DFT results

PBE gives defect chalcopyrite CdAl2S4 (I-4) (at 4 GPa) a computed band gap of 3.1 eV. As measured, CdAl2S4 (tetragonal, I-4) at ambient pressure has a band gap of 4.2 eV (approximate).